We ran DFT-r2SCAN on ordered Hf₀.₂₅Zr₀.₇₅O₂ (I-42m) (under 12 GPa) and found that its lowest ω_opt(Γ) (< 0 if imaginary) is 117.3 1/cm. When Mn₄GaAlC₂ (P-6m2) is calculated with DFT-PBEsol, the crystallographic density Dx is 6.650 g/cm3, the ⟨dNN⟩ is 2.103 angstrom, the lattice parameter along the a axis is 2.839 angstrom, the unit-cell parameter c is 12.18 angstrom and the mean distance d_avg of the 3 nearest atoms from the Mn site is 1.939 angstrom. When HfCl₄ (P2/c) is calculated with PBE+D3(BJ), the calculated band-gap energy is 4.0 eV. When lithiophilite (LiMnPO₄) is calculated with DFT-PBE (remark: not the ground state; doubtful: it includes the strain energy of another functional's geometry), the ΔHf is -2.2 eV atom⁻¹. We ran DFT-r2SCAN on AgV₂Sb₃ (P-4m2) (at the lattice parameters of AgHf₂Sb₃) and found that its highest spin magnetic moment among all atomic sites is 2.346 μB. We ran rev-vdW-DF2 on a sheet of GeSb2S4 (on the lattice of GeSb2Se4) (remark: doubtful) and found that its electronic density of states near the Fermi level (within about 0.2 eV) is 0.137 states/eV per atom. When AuNbCGe (R3m) is calculated with DFT-PBE, the volume per atom is 18 Å3/atom. When PdCuAuSn (Pmm2) (under biaxial strain of -1.2% in the (100) plane) is calculated with DFT-r2SCAN, the longest Pd–X distance (X = first-shell neighbor) is 2.968 angstrom and the strain perpendicular to the (100) plane is 1.429 %. When hcp Li (P63/mmc) (+3.6% shear strain between [11-20] and [1-100]) is calculated with RPBE, the electronic density of states near the Fermi level (within about 0.2 eV) is 0.487 states/eV per atom, the avg. Fermi velocity vF is 7.721 10⁵ m/s, the E(ε) − E(0) is 0.661 meV atom⁻¹ and the shear stress τ is 0.241 GPa. We ran rigid-ion Morse (force field) on ordered Mg₀.₂₅Zn₀.₇₅O (Pmm2) (under biaxial strain of +0.75% in the (001) plane) and found that its volume per atom is 12 Å3/atom. When Ta₂WMoSe₈ (Pmm2) (under biaxial strain of +2.4% in the (010) plane) is calculated with PBE+D3(BJ), the lattice parameter along the a axis is 3.432 angstrom, the b-axis length is 12.50 angstrom, the unit-cell parameter c is 5.954 angstrom, the crystallographic density Dx is 8.279 g/cm3, the ⟨dNN⟩ is 2.567 angstrom and the minimum distance from Ta to its nearest neighbors is 2.587 angstrom. We ran RPBE+D3 on MgCdZn2S4 (Pm) and found that its average electron effective mass is 0.20 m_e.